First-principles data

## monoclinic LuMg₂TaN₄ (P2/c, monoclinic)
r²SCAN results
electronic permittivity by r2SCAN: 7.92

## monoclinic Ni₃PdZn₂B₂ (Cm, monoclinic), spin polarisation off
r²SCAN results
computed band gap: 0.00 eV

## orthorhombic MgNiH₄ (Cmcm, orthorhombic)
r²SCAN results
density: 3.32 g/cm³
cohesive energy: 2.76 eV/atom
states at Fermi level: 0.149 per eV per atom

## La3Pd4Zn4 (Immm)
GGA-PBE results
shear modulus: 20.1 GPa
Young's modulus: 56 GPa